Calculated properties

[r²SCAN] InN:Sn (P6_3mc, N_Sn = 4.5×10²⁰ cm⁻³, substitutional on 1.39% of the In sublattice), non-SOC calculation, ordered array of neutral impurities, host at its undoped r2SCAN lattice constants (remark: the same calculation in HSE06 missed its lab check): Fermi level with the valence band maximum set to zero = 1.306 eV, shift of the absorption edge to higher energy = 1.341 eV, electron optical mass = 0.335 mₑ, plasma energy E_p without background dielectric screening = 1.35 eV
[TASK on r2SCAN geometries] Sb-doped InGaZnO4 (R3m, 11.1% of Zn sites substituted, 1.4×10²¹ cm⁻³), layered Ga/Zn ordering, periodically repeated neutral impurities of C_s symmetry, r2SCAN lattice of the pure host crystal, spin-orbit coupling not included (remark: the same calculation in HSE06 missed its lab check; another form is close in energy, and other methods may prefer it): Fermi level with the valence band maximum set to zero = 4.100 eV, shift of the absorption edge to higher energy = 1.444 eV, electron optical mass = 0.521 mₑ, plasma energy E_p without background dielectric screening = 1.90 eV
[r²SCAN] cubic SrTiO3 (Pm-3m) with Y on 6.25% of the Sr sites (1.0×10²¹ cm⁻³), periodic array of neutral dopants, at the undoped r2SCAN lattice, no spin-orbit coupling (remark: the same calculation in HSE06 missed its lab check; forms that distort the whole host were lower): Fermi level with the valence band maximum set to zero = 2.536 eV, electron optical mass = 0.751 mₑ, plasma energy E_p without background dielectric screening = 1.39 eV
[HSE06 on r2SCAN geometries] Zn2SnO4 (P4122) with 6.25% of the Zn sites occupied by In (1.5×10²¹ cm⁻³), r2SCAN cell dimensions of the dopant-free crystal, periodic neutral dopants on 6-coordinate sites with O ligands, local point group 2, spin-orbit effects excluded (remark: this method missed its lab check; another form is close in energy, and other methods may prefer it): Fermi level with the valence band maximum set to zero = 4.457 eV, shift of the absorption edge to higher energy = 1.230 eV, electron optical mass = 0.440 mₑ, plasma energy E_p without background dielectric screening = 2.20 eV
[TASK on r2SCAN geometries] diamond (space group Fd-3m) doped with 3.12 at.% substitutional antimony on carbon sites (5.5×10²¹ atoms/cm³), non-SOC calculation, ordered array of neutral impurities, host at its undoped r2SCAN lattice constants (remark: the same calculation in HSE06 missed its lab check; the Fermi level is uncertain): Fermi level with the valence band maximum set to zero = 4.343 eV
[LAK on r2SCAN geometries] Ce-doped InGaZnO4 (R3m, 11.1% of In sites substituted, 1.4×10²¹ cm⁻³), layered Ga/Zn ordering, periodically repeated neutral impurities, r2SCAN lattice of the pure host crystal, spin-orbit coupling not included (remark: the same calculation in HSE06 missed its lab check; dopant states pin the Fermi level, so the carrier count is an estimate): Fermi level with the valence band maximum set to zero = 2.810 eV, shift of the absorption edge to higher energy = 0.832 eV, electron optical mass = 0.356 mₑ, plasma energy E_p without background dielectric screening = 1.28 eV
[TASK on r2SCAN geometries] Zn2SnO4 (P4122) with Ce on 3.12% of the Zn sites (7.7×10²⁰ cm⁻³), periodic array of neutral dopants, site beside 4 O, at the undoped r2SCAN lattice, no spin-orbit coupling (remark: the same calculation in HSE06 missed its lab check; the relaxation didn't fully converge; the Fermi level is uncertain): Fermi level with the valence band maximum set to zero = 3.810 eV, shift of the absorption edge to higher energy = 0.909 eV
[TASK on r2SCAN geometries] BAs (F-43m) with Si on 3.12% of the B sites (1.1×10²¹ cm⁻³), periodic array of neutral dopants, at the undoped r2SCAN lattice, no spin-orbit coupling (remark: the same calculation in HSE06 missed its lab check): Fermi level with the valence band maximum set to zero = 1.803 eV, electron optical mass = 0.354 mₑ, plasma energy E_p without background dielectric screening = 2.11 eV
[LAK on r2SCAN geometries] cubic BN (F-43m) doped with S on 6.25% of the N sites (5.3×10²¹ cm⁻³), non-SOC calculation, ordered array of neutral impurities, host at its undoped r2SCAN lattice constants (remark: the same calculation in HSE06 missed its lab check; the Fermi level is uncertain): Fermi level with the valence band maximum set to zero = 5.962 eV
[LAK on r2SCAN geometries] β polymorph of Ga2O3 (C2/m) with 6.3×10²⁰ cerium atoms per cm³ in place of 1.67% of its gallium atoms, neutral dopants periodically arranged on sites with 6-fold oxygen coordination, undoped lattice constants from r2SCAN, SOC omitted (remark: the same calculation in HSE06 missed its lab check; dopant states pin the Fermi level, so the carrier count is an estimate): Fermi level with the valence band maximum set to zero = 3.669 eV, shift of the absorption edge to higher energy = 0.426 eV
[r²SCAN] AlAs (F-43m) with S on 6.25% of the As sites (1.4×10²¹ cm⁻³), periodic array of neutral dopants, at the undoped r2SCAN lattice, no spin-orbit coupling (remark: the same calculation in HSE06 missed its lab check): Fermi level with the valence band maximum set to zero = 2.326 eV, electron optical mass = 0.438 mₑ, plasma energy E_p without background dielectric screening = 2.07 eV
[HSE06 on r2SCAN geometries] bulk GaP (F-43m) in which S substitutes for 6.25% of the P (N_S = 1.5×10²¹ cm⁻³), non-SOC calculation, ordered array of neutral impurities, host at its undoped r2SCAN lattice constants (remark: this method missed its lab check; the sampled k-points may miss some valleys): Fermi level with the valence band maximum set to zero = 2.590 eV, electron optical mass = 0.414 mₑ, plasma energy E_p without background dielectric screening = 2.27 eV
[LAK on r2SCAN geometries] GaP:Si (F-43m, N_Si = 7.7×10²⁰ cm⁻³, 3.12% of Ga sites), non-SOC calculation, ordered array of neutral impurities, host at its undoped r2SCAN lattice constants (remark: the same calculation in HSE06 missed its lab check; the sampled k-points may miss some valleys): Fermi level with the valence band maximum set to zero = 2.389 eV, electron optical mass = 0.470 mₑ, plasma energy E_p without background dielectric screening = 1.50 eV
[LAK on r2SCAN geometries] cubic BN (F-43m) doped with Si on 6.25% of the B sites (5.3×10²¹ cm⁻³), non-SOC calculation, ordered array of neutral impurities, host at its undoped r2SCAN lattice constants (remark: the same calculation in HSE06 missed its lab check; the Fermi level is uncertain): Fermi level with the valence band maximum set to zero = 6.303 eV
[r²SCAN] Zn2SnO4 (P4122) with 6.25% of the O sites occupied by Cl (3.1×10²¹ cm⁻³), periodic array of neutral dopants, site beside 3 Zn and 1 Sn, at the undoped r2SCAN lattice, no spin-orbit coupling (remark: the same calculation in HSE06 missed its lab check): Fermi level with the valence band maximum set to zero = 3.905 eV, shift of the absorption edge to higher energy = 1.899 eV, electron optical mass = 0.622 mₑ, plasma energy E_p without background dielectric screening = 2.62 eV
[LAK on r2SCAN geometries] 2H-CdSe (P6₃mc) with Br substituting for 1.39% of the Se, 2.4×10²⁰ cm⁻³, neutral dopants in a periodic supercell, lattice constants fixed at the undoped r2SCAN+rVV10 values, without SOC (remark: the same calculation in HSE06 missed its lab check): Fermi level with the valence band maximum set to zero = 2.194 eV, shift of the absorption edge to higher energy = 0.814 eV, electron optical mass = 0.271 mₑ, plasma energy E_p without background dielectric screening = 1.12 eV
[TASK on r2SCAN geometries] cubic SrTiO3 (Pm-3m) with Sb on 6.25% of the Ti sites (1.0×10²¹ cm⁻³), periodic array of neutral dopants, at the undoped r2SCAN lattice, no spin-orbit coupling (remark: the same calculation in HSE06 missed its lab check; forms that distort the whole host were lower): Fermi level with the valence band maximum set to zero = 3.051 eV, electron optical mass = 0.796 mₑ, plasma energy E_p without background dielectric screening = 1.35 eV
[TASK on r2SCAN geometries] GaSb (F-43m) with Se on 6.25% of the Sb sites (1.1×10²¹ cm⁻³), periodic array of neutral dopants, at the undoped r2SCAN+rVV10 lattice, no spin-orbit coupling (remark: the same calculation in HSE06 missed its lab check; the band is ill-defined at some k-points; the Fermi level is uncertain; the sampled k-points may miss some valleys): Fermi level with the valence band maximum set to zero = 1.438 eV, shift of the absorption edge to higher energy = 0.624 eV
[r²SCAN] AlAs:Se (F-43m, N_Se = 6.8×10²⁰ cm⁻³, 3.12% of As sites), non-SOC calculation, ordered array of neutral impurities, host at its undoped r2SCAN lattice constants (remark: the same calculation in HSE06 missed its lab check): Fermi level with the valence band maximum set to zero = 2.139 eV, electron optical mass = 0.411 mₑ, plasma energy E_p without background dielectric screening = 1.51 eV
[LAK on r2SCAN geometries] AlAs (F-43m) with Te on 6.25% of the As sites (1.4×10²¹ cm⁻³), periodic array of neutral dopants, at the undoped r2SCAN lattice, no spin-orbit coupling (remark: the same calculation in HSE06 missed its lab check): Fermi level with the valence band maximum set to zero = 2.597 eV, electron optical mass = 0.459 mₑ, plasma energy E_p without background dielectric screening = 2.03 eV
[TASK on r2SCAN geometries] P63mc phase of GaN incorporating 1.2×10²¹ Zr atoms per cm³ in place of 2.78% of its Ga atoms, non-SOC calculation, ordered array of neutral impurities, host at its undoped r2SCAN lattice constants (remark: the same calculation in HSE06 missed its lab check): Fermi level with the valence band maximum set to zero = 4.318 eV, shift of the absorption edge to higher energy = 1.523 eV, electron optical mass = 0.470 mₑ, plasma energy E_p without background dielectric screening = 1.89 eV
[TASK on r2SCAN geometries] diamond (space group Fd-3m) doped with 3.12 at.% substitutional arsenic on carbon sites (5.5×10²¹ atoms/cm³), non-SOC calculation, ordered array of neutral impurities, host at its undoped r2SCAN lattice constants (remark: the same calculation in HSE06 missed its lab check; the Fermi level is uncertain): Fermi level with the valence band maximum set to zero = 4.583 eV
[TASK on r2SCAN geometries] bulk BAs (F-43m) in which Sn substitutes for 3.12% of the B (N_Sn = 1.1×10²¹ cm⁻³), non-SOC calculation, ordered array of neutral impurities, host at its undoped r2SCAN lattice constants (remark: the same calculation in HSE06 missed its lab check): Fermi level with the valence band maximum set to zero = 1.723 eV, electron optical mass = 0.362 mₑ, plasma energy E_p without background dielectric screening = 2.09 eV